DFT results

intermetallic Mo5Ag (#10) | EAM (force field) | bulk modulus K: 206 GPa
barium magnesium phosphide (Ba2MgP2) (#36) | DFT-PBEsol | bulk modulus K: 41 GPa
Cs2Y2S3Te (P3m1) | PET-OMAD-S (machine-learned potential) | bulk modulus K: 40 GPa
intermetallic Mg4Rh2PtAu (#166) | DFT-PBEsol | bulk modulus K: 124 GPa
intermetallic Ta2Ti5WMo4 (#139) | MACE-MPA-0 (machine-learned potential) | bulk modulus K: 150 GPa
Cd2HgS2Te (#119) | Stillinger-Weber (force field) | bulk modulus K: 55 GPa
GaAlPSb (Cm) | DFT-PBEsol | bulk modulus K: 66 GPa
GaAlSSe2 (#9) | PET-OMAD-S (machine-learned potential) | bulk modulus K: 30 GPa
B1 indium arsenide | DFT (LDA) | bulk modulus K: 76 GPa [experiment: bulk modulus 40.6 GPa (6-coordinate, high-pressure phase)]
vanadium ruthenium silicide (VRu2Si) (#131) | MACE-MPA-0 (machine-learned potential) | bulk modulus K: 275 GPa
intermetallic NiAuBi3 (#11) | DFT (r2SCAN) | bulk modulus K: 52 GPa
lanthanum zirconium palladium antimonide (LaZrPd2Sb2) (#164) | PET-OMat-S (machine-learned potential) | bulk modulus K: 92 GPa
ordered InSe0.75S0.25 (#156) | vdW-DF-C09 | bulk modulus K: 33 GPa
intermetallic Ti2WCo (#65) | PET-OMat-S (machine-learned potential) | bulk modulus K: 175 GPa
intermetallic Zr2ZnAl (#38) | DFT-PBEsol | bulk modulus K: 111 GPa
barium copper nickel phosphide (Ba2CuNi3P8) (#115) | PET-OMat-S (machine-learned potential) | bulk modulus K: 93 GPa
vanadium molybdenum nitride (V3MoN4) (#187) | PET-OMAD-S (machine-learned potential) | bulk modulus K: 324 GPa
intermetallic Nb3W3Mo2 (#71) | PET-OMat-S (machine-learned potential) | bulk modulus K: 239 GPa
YCuBC (P4/nmm) | SevenNet-0 (machine-learned potential) | bulk modulus K: 125 GPa
intermetallic ScPt4Al3 (#166) | DFT-PBEsol | bulk modulus K: 154 GPa
cesium calcium cadmium sulfide (Cs2CaCd2S4) (#12) | DFT-PBEsol | bulk modulus K: 29 GPa
K2CdGeSeS3 (#8) | PET-OMat-S (machine-learned potential) | bulk modulus K: 22 GPa
CdHgZn2TeSe3 (Pm) | Stillinger-Weber (force field) | bulk modulus K: 60 GPa
Ca4MgTeS4 (#71) | SevenNet-0 (machine-learned potential) | bulk modulus K: 51 GPa
zirconium rhodium arsenide (ZrRhAs) (#216) | hybrid DFT (HSE06) | bulk modulus K: 167 GPa
ordered RbLiS0.5Te0.5 (#99) | DFT-PBEsol | bulk modulus K: 23 GPa
intermetallic Ni3AgCu4 (#25) | SevenNet-l3i5 (machine-learned potential) | bulk modulus K: 141 GPa
HfTi3As2P2 (P3m1) | PET-MAD-S 1.6 (machine-learned potential) | bulk modulus K: 125 GPa
strontium calcium yttrium oxide (SrCaYO3) (#12) | MACE-MPA-0 (machine-learned potential) | bulk modulus K: 87 GPa
TiPtCo2 (P21/m) | PET-OMat-S (machine-learned potential) | bulk modulus K: 181 GPa
intermetallic Pd4Cu3Sn2 (#12) | DFT-PBEsol | bulk modulus K: 165 GPa
intermetallic Y3CuZnAg (#139) | DFT (r2SCAN) | bulk modulus K: 70 GPa